Computed values

MnP-type NiSi(010) / one sheet of graphene / MnP-type NiSi(010) junction, bottom-up order, 3:16:3 commensurate surface cells, strain magnitude ≤ 1.9%, twist of 10° then 10° between successive close-packed rows, sheet zigzag rows taken as its close-packed rows; r2SCAN+rVV10 (remark: an idealized interface; a lower structure may exist); net Bader charge per area of the lower NiSi: 2.6 e/nm²; net Bader charge per area of the graphene: -5.4 e/nm²; net Bader charge per area of the upper NiSi: 2.8 e/nm²
the MnP-type NiSi(010) / CsCl-type NiAl(110) junction, listed from the bottom up, matched at 3:8 surface cells, strained by up to 2.8%, each crystal's close-packed rows turned from the last one's by 6°; r2SCAN (remark: an idealized interface; a lower structure may exist); net Bader charge per area of the lower NiSi: -2.9 e/nm²; net Bader charge per area of the upper NiAl: 2.9 e/nm²